Calculations on a substitutional chlorine impurity at the carbon site (Cl_C) in 4H-carborundum (4H polytype, charge +3, C3v symmetry, atom: the defect's Cl, with 4 Si as neighbours) with r²SCAN yield a largest principal self-force constant with all other atoms frozen of 11.4 eV/Å², an on-site force constant along the intermediate principal axis (all other atoms fixed) of 11.3 eV/Å² and a lowest eigenvalue of the single-atom Hessian (all other atoms frozen) of 11.2 eV/Å².
With r²SCAN, we obtain for the aluminum–nitrogen complex (Al_Ga–N_i) in hexagonal gallium mononitride (charge +3, C3v symmetry, atom: the defect's N, with 1 N and 1 Al as neighbours) a largest principal self-force constant with all other atoms frozen of 124.2 eV/Å², an on-site force constant along the intermediate principal axis (all other atoms fixed) of 6.07 eV/Å² and a lowest eigenvalue of the single-atom Hessian (all other atoms frozen) of 6.00 eV/Å².
With r²SCAN, we obtain for the nitrogen–silicon complex (N_O–Si_Zr) in monoclinic zirconium(IV) oxide in P2_1/c (charge -1, at a 4-fold site of O, C1 symmetry, atom: the defect's N, with 1 Si, 3 Zr and 4 O as neighbours) a largest principal self-force constant with all other atoms frozen of 25.6 eV/Å², an on-site force constant along the intermediate principal axis (all other atoms fixed) of 13.0 eV/Å² and a lowest eigenvalue of the single-atom Hessian (all other atoms frozen) of 12.1 eV/Å².
With r²SCAN, we obtain for N on O's site next to N on O's site in MgO in Fm-3m (charge +3, C2v symmetry, atom: one of the defect's two N, with 1 N and 6 Mg as neighbours) a largest principal self-force constant with all other atoms frozen of 90.7 eV/Å², an on-site force constant along the intermediate principal axis (all other atoms fixed) of 8.61 eV/Å² and a lowest eigenvalue of the single-atom Hessian (all other atoms frozen) of 5.45 eV/Å².
Calculations on the nitrogen–vacancy complex (N_B–Va_B) in hexagonal boron nitride (at the measured lattice, charge +2, C2v symmetry, atom: one of the defect's two N, with 2 N as neighbours) with r²SCAN (remark: the defect's name may not fit its relaxed structure) yield a largest principal self-force constant with all other atoms frozen of 48.9 eV/Å², an on-site force constant along the intermediate principal axis (all other atoms fixed) of 34.5 eV/Å² and a lowest eigenvalue of the single-atom Hessian (all other atoms frozen) of 5.29 eV/Å².
Calculations on S on As's site next to interstitial H in zinc-blende GaAs in F-43m (charge 0, C3v symmetry, atom: the defect's H, with 1 Ga as neighbours) with r²SCAN yield a largest principal self-force constant with all other atoms frozen of 10.9 eV/Å², an on-site force constant along the intermediate principal axis (all other atoms fixed) of 2.09 eV/Å², a lowest eigenvalue of the single-atom Hessian (all other atoms frozen) of 2.09 eV/Å² and a H − D isotopic difference in harmonic zero-point vibrational energy (ZPVE) of 58 meV.
Calculations on the carbon–germanium complex (C_O–Ge_Al) in sapphire (aluminum(III) oxide) (charge +1, C1 symmetry, atom: the defect's C, with 1 Ge and 3 Al as neighbours) with r²SCAN yield a largest principal self-force constant with all other atoms frozen of 33.3 eV/Å², an on-site force constant along the intermediate principal axis (all other atoms fixed) of 14.7 eV/Å² and a lowest eigenvalue of the single-atom Hessian (all other atoms frozen) of 7.57 eV/Å².
With r²SCAN, we obtain for C on Si's site next to interstitial Cu in α-quartz SiO2 in P3221 (charge 0, C1 symmetry, atom: the defect's C, with 2 O and 1 Cu as neighbours) a largest principal self-force constant with all other atoms frozen of 56.8 eV/Å², an on-site force constant along the intermediate principal axis (all other atoms fixed) of 52.8 eV/Å² and a lowest eigenvalue of the single-atom Hessian (all other atoms frozen) of 5.70 eV/Å².
With r²SCAN, we obtain for the aluminum–vacancy complex (Al_Si–Va_O) in hafnon (hafnium(IV) silicate) (charge 0, Cs symmetry, atom: the defect's Al, with 3 O as neighbours) a largest principal self-force constant with all other atoms frozen of 40.3 eV/Å², an on-site force constant along the intermediate principal axis (all other atoms fixed) of 25.6 eV/Å² and a lowest eigenvalue of the single-atom Hessian (all other atoms frozen) of 11.6 eV/Å².
Calculations on a substitutional aluminum impurity at the lanthanum site (Al_La) in hexagonal lanthanum sesquioxide (charge -1, Cs but nearly C3v symmetry, atom: the defect's Al, with 4 O as neighbours) with r²SCAN yield a largest principal self-force constant with all other atoms frozen of 26.4 eV/Å², an on-site force constant along the intermediate principal axis (all other atoms fixed) of 26.0 eV/Å² and a lowest eigenvalue of the single-atom Hessian (all other atoms frozen) of 20.0 eV/Å².
Calculations on the nitrogen–tin complex (N_O–Sn_In) in bixbyite diindium trioxide in Ia-3 (charge 0, C1 symmetry, atom: the defect's N, with 1 Sn and 3 In as neighbours) with r²SCAN yield a largest principal self-force constant with all other atoms frozen of 23.4 eV/Å², an on-site force constant along the intermediate principal axis (all other atoms fixed) of 14.9 eV/Å² and a lowest eigenvalue of the single-atom Hessian (all other atoms frozen) of 12.5 eV/Å².
With r²SCAN, we obtain for the titanium–hydrogen complex (Ti_Hf–H_i) in hafnium(IV) oxide in Pca2_1 (charge -2, C1 symmetry, atom: the defect's H, with 3 Hf and 5 O as neighbours) a largest principal self-force constant with all other atoms frozen of 9.11 eV/Å², an on-site force constant along the intermediate principal axis (all other atoms fixed) of 7.12 eV/Å², a lowest eigenvalue of the single-atom Hessian (all other atoms frozen) of 4.23 eV/Å² and a H − D isotopic difference in harmonic zero-point vibrational energy (ZPVE) of 72 meV.
Calculations on C on O's site next to Si on Hf's site in HfZrO4 in Pc (polar orthorhombic phase, Hf and Zr in alternate (001) planes, charge +2, at a 4-fold site of O, C1 symmetry, atom: the defect's Si, with 4 O and 1 C as neighbours) with r²SCAN yield a largest principal self-force constant with all other atoms frozen of 37.8 eV/Å², an on-site force constant along the intermediate principal axis (all other atoms fixed) of 32.0 eV/Å² and a lowest eigenvalue of the single-atom Hessian (all other atoms frozen) of 13.7 eV/Å².